With optB86b-vdW, we obtain for a bilayer of GaSe-type GaInS2 (S-Ga-In-S from the bottom) in AbbA CaaC stacking (sites lettered from the bottom, anions in capitals) (remark: not checked against measurements) a total energy minus that of the AbbA BccB stacking sequence of 3.93 meV per unit cell, a d_int (distance between the layers' facing atomic planes) of 3.043 Å, a ΔV (top vacuum − bottom vacuum) of -669.4 mV, a rigid-layer shear mode frequency of 14.9 cm-1 and a rigid-layer compressional mode frequency of 28.1 cm-1.
With r²SCAN, we obtain for La on Zr's site next to Nb on Zr's site in monoclinic ZrO2 (P21/c) (charge 0, atom: O with 1 Nb at 1.88 Å, 1 Zr at 2.20 Å and 1 La at 2.32 Å, 1.9 Å from the defect) a net Bader charge on O in the ground state of -1.19 e and a shift in the QTAIM atomic charge of O from its value in the defect-free crystal of 0.11 e.
Calculations on the Hf_Al–Si_Al pair in theta-aluminium oxide (C2/m) (in its lowest form at each charge) with HSE06 (remark: the supercell may bias an open shell's anisotropy; not checked against measurements) yield a CTL (0/-1) referenced to the valence band edge, cell volume changed hydrostatically by -1.5% of 6.085 eV, a CTL (0/-1) referenced to the valence band edge, cell volume changed hydrostatically by +1.5% of 6.059 eV, an ε(0/-1) − E_VBM at -2% biaxial (001) strain of 6.120 eV, an ε(0/-1) − E_VBM at +2% biaxial (001) strain of 6.013 eV, a defect level E(0/-1) − Ev, uniaxially stressed along [100] to -1% strain of 6.096 eV and a defect level E(0/-1) − Ev, uniaxially stressed along [100] to +1% strain of 6.051 eV.
With LAK on r2SCAN geometries, we obtain for a Ga atom (neighbours O at 1.80, 1.84, 1.84 and 1.94 Å; nearest metal Ga at 3.29 Å; 2.43 Å from the defect) at interstitial H (charge +1; as a hydroxyl; nearest metals Ga at 2.4 Å, In at 2.6 Å, In at 2.7 Å, In at 3.4 Å and In at 3.6 Å) in a-In-Ga-O (cation ratio In:Ga = 3:1) (remark: such values missed their lab check; a learned potential made the glass) a gallium-71 quadrupolar coupling C_Q of 22.8 MHz and a quadrupolar asymmetry parameter ηQ of 0.87.
Calculations on the point defect As_Ga in β-gallia (C2/m) (on the Ga site with 6 O neighbours at a mean 2.00 Å, net spin 1 μB at charge +1 and 0 μB at charge 0, in a metastable form at charge +1) with DD-r2SCAN (remark: one charge is never the lowest (negative U); such values missed their lab check) yield a vertical emission energy for radiative electron capture at charge state +1 of 0.79 eV and a vertical excitation energy from the defect level to the CBM, initial charge state 0 of 3.59 eV.
With HSE06 ΔSCF, we obtain for an O atom (bonded to 1 Al at 1.94 Å, 1 Ga at 2.10 Å and 2 Hf at 2.27 to 2.28 Å; bonded to the added Al; 0.9 Å into the amorphous InGa3Zn2O8 from the interface) at Al on Ga's site with added H (charge +1; 1.4 Å into the amorphous InGa3Zn2O8 from the interface) in a stack of amorphous HfO2 on amorphous InGa3Zn2O8 (remark: atoms' shifts narrowly missed their lab check; one small model of the interface) an O 1s CLS vs. mean BE inside defect-free a-InGa3Zn2O8 of -0.23 eV.
Calculations on a Ga atom (bonded to 4 O; 3.76 Å from the defect) at an O vacancy (charge 0; the missing O was bonded to 1 Ga and 2 Zn; nearest metals Ga at 1.5 Å, Zn at 1.6 Å, Zn at 1.7 Å, Zn at 3.5 Å and Zn at 3.6 Å) in a-Ga-Zn-O (cation ratio Ga:Zn = 1:1) with LAK on r2SCAN geometries (remark: such values missed their lab check; a learned potential made the glass) yield a gallium-71 quadrupolar coupling C_Q of 14.7 MHz.
With r2SCAN+rVV10, we obtain for the etch step (*Ge)GeH2(OH) + H2O(g) → *GeH + GeH2(OH)2(g) (H2O breaking the last Ge-Ge back bond) on Ge(111), with one H on each top Ge atom (1.25 nm² cell) a transition-state shift in the cell's outward dipole moment, referenced to the surface before the step of 0.38 e Å, a Hirshfeld charge at the saddle point on the O atom taking part in the reaction of -0.15 e, a Hirshfeld charge at the saddle point on the H atom taking part in the reaction of 0.11 e and a change in outward dipole moment per cell after the reaction step and removal of any gaseous product, relative to the surface before the step of 0.14 e Å.